According to DFT-LDA, orthorhombic MgSiN2 (+6.75% [010]/[001] shear strain) has a mean electron effective mass of 0.38 m_e.
According to DFT-LDA, TiTaAl4 (Imma, no. 74) has a density of states within about 0.4 eV of the Fermi level of 0.485 states/eV per atom.
At the HSE06@PBE level, SrAl2HfO6 (Imm2, no. 44) (-1.5% strain applied along the [100] axis) shows a calculated smallest direct gap of 5.931 eV.
According to HSE06 hybrid DFT, cubic Cs3AlF6 (Fm-3m) (+2% uniaxial strain along [111]) has a calculated smallest direct gap of 8.718 eV.